Formula; Method; ΔHf [eV per atom]
double perovskite Ca2CrMoO6; r2SCAN meta-GGA; -2.76